Simulation summary

aqueous-phase Si(OH)3-OSi(OH)2F, reactant state, dash marks the bond to be attacked by ωB97M-V/SMD//B3LYP-D4 -> Wiberg bond index of the Si–O bond to the leaving group 0.68, IAO partial charge of the central Si 1.98 e, IAO atomic charge on the departing O atom -1.03 e, energy of the highest occupied molecular orbital -11.588 eV, energy of the lowest unoccupied molecular orbital (which may be diffuse) 0.460 eV